Computed values

Crystal, Space group, Functional, Calculated Eg^dir [eV], Calculated energy gap including spin-orbit interaction [eV]
KIn2GaBr4, "P2/m, #10", HSE06, 2.11, 2.08